First-principles data

[r2SCAN+rVV10] PF3 [Pnma]: ρ = 2.22 g/cm3, energy relative to competing phases = 46 meV atom⁻¹, atomization energy per atom = 4.05 eV atom⁻¹
[r2SCAN meta-GGA] Mg6GeAsN2 [Fm-3m]: ρ = 3.54 g/cm3, energy relative to competing phases = 83 meV atom⁻¹, atomization energy per atom = 3.33 eV atom⁻¹, density of states at the Fermi level = 0.53 per eV per atom
[r2SCAN+D4] IrAsS [R3m]: ρ = 9.04 g/cm3, energy relative to competing phases = 331 meV atom⁻¹ [lab value: IrAsS (pyrite-type derivative): density = 10.23 g/cm³ (298 K, X-ray density)]
[r2SCAN meta-GGA] MgPtIn [F-43m]: ρ = 8.79 g/cm3, atomization energy per atom = 3.94 eV atom⁻¹, density of states at the Fermi level = 0.43 per eV per atom
[r2SCAN+rVV10] vysotskite (PdS) [P42/m]: ρ = 6.69 g/cm3, energy relative to competing phases = -128 meV atom⁻¹, atomization energy per atom = 4.23 eV atom⁻¹ [lab value: density = 6.6 g/cm³ (B34), cohesive energy = 724 kJ/mol (heats of formation)]
[r2SCAN meta-GGA] samarium gallium antimonide SmGaSb2 [C222_1]: ρ = 7.34 g/cm3, energy relative to competing phases = 84 meV atom⁻¹, density of states at the Fermi level = 0.21 per eV per atom [lab value: density = 7.467 g/cm³ (orthorhombic, single crystal, calculated from lattice parameters, X-ray)]
[r2SCAN meta-GGA] Fe2CoNi3 intermetallic [Cmmm]: ρ = 8.74 g/cm3, energy relative to competing phases = 54 meV atom⁻¹, atomization energy per atom = 4.76 eV atom⁻¹, density of states at the Fermi level = 0.49 per eV per atom
[r2SCAN meta-GGA] PdZn3 intermetallic [I4/mmm]: ρ = 9.05 g/cm3, energy relative to competing phases = -11 meV atom⁻¹, atomization energy per atom = 2.50 eV atom⁻¹, density of states at the Fermi level = 0.20 per eV per atom
[r2SCAN meta-GGA] Be4Si11H21 [P-1]: ρ = 1.03 g/cm3, energy relative to competing phases = 36 meV atom⁻¹, atomization energy per atom = 3.21 eV atom⁻¹
[r2SCAN+rVV10] mercury cadmium zinc sulfide Hg2CdZnS4 [Pmn2_1]: ρ = 6.19 g/cm3, energy relative to competing phases = 27 meV atom⁻¹, atomization energy per atom = 2.63 eV atom⁻¹
[r2SCAN meta-GGA] ZnAlON [Pmc2_1]: ρ = 4.61 g/cm3, energy relative to competing phases = -10 meV atom⁻¹, atomization energy per atom = 4.87 eV atom⁻¹
[rev-vdW-DF2] AgMoOF5 [P-1]: ρ = 4.22 g/cm3, energy relative to competing phases = -14 meV atom⁻¹
[r2SCAN meta-GGA] ZnAlSiN3 [Cm]: ρ = 4.36 g/cm3, energy relative to competing phases = 48 meV atom⁻¹, atomization energy per atom = 5.16 eV atom⁻¹
[r2SCAN meta-GGA] Mo4TcSiB2 [I4/mcm]: ρ = 8.91 g/cm3, energy relative to competing phases = 29 meV atom⁻¹, atomization energy per atom = 6.13 eV atom⁻¹, density of states at the Fermi level = 0.68 per eV per atom
[r2SCAN meta-GGA] Ti2MoC2N [R-3m]: ρ = 6.43 g/cm3, energy relative to competing phases = 13 meV atom⁻¹, atomization energy per atom = 6.89 eV atom⁻¹, density of states at the Fermi level = 0.21 per eV per atom
[r2SCAN meta-GGA] silver indium selenide AgIn4Se5 [I4/m]: ρ = 6.68 g/cm3, atomization energy per atom = 3.05 eV atom⁻¹, density of states at the Fermi level = 0.265 per eV per atom
[DFT (PBEsol)] hafnium tin oxide Hf7SnO16 [I-4m2]: ρ = 10.25 g/cm3, energy relative to competing phases = 55 meV atom⁻¹
[r2SCAN meta-GGA] titanium nickel hydride TiNi4H [P4/m]: ρ = 8.10 g/cm3, energy relative to competing phases = 57 meV atom⁻¹, atomization energy per atom = 4.53 eV atom⁻¹, density of states at the Fermi level = 0.11 per eV per atom
[r2SCAN+rVV10] Mg2Zn5Al2O14H14Br4Cl2F4 [P1]: ρ = 3.25 g/cm3, energy relative to competing phases = 31 meV atom⁻¹, atomization energy per atom = 3.92 eV atom⁻¹
[r2SCAN+rVV10] Ba3Dy2Ag2O5Te2 [Cmcm]: ρ = 7.29 g/cm3, energy relative to competing phases = 24 meV atom⁻¹
[r2SCAN meta-GGA] HfSnO4 [Pmmm]: ρ = 8.10 g/cm3, energy relative to competing phases = 25 meV atom⁻¹, atomization energy per atom = 6.31 eV atom⁻¹
[r2SCAN meta-GGA] magnesium boride MgB [P6_3/mmc], spin polarisation off: ρ = 2.22 g/cm3, atomization energy per atom = 3.72 eV atom⁻¹, density of states at the Fermi level = 0.233 per eV per atom
[r2SCAN meta-GGA] gadolinium copper oxide GdCuO2 [Pnma]: ρ = 7.27 g/cm3, energy relative to competing phases = 32 meV atom⁻¹, atomization energy per atom = 5.89 eV atom⁻¹
[r2SCAN+rVV10] cubic TaC: ρ = 14.50 g/cm3, energy relative to competing phases = -39 meV atom⁻¹, atomization energy per atom = 8.75 eV atom⁻¹, density of states at the Fermi level = 0.30 per eV per atom [lab value: density = 14.7 g/cm³, cohesive energy = 8.51 eV per atom (cubic, atomization energy from thermochemical data at 298 K)]